{"compound": "Rh₂YH₆", "space_group": "#12", "method": "r²SCAN", "volume [Å³ per atom]": 9.0}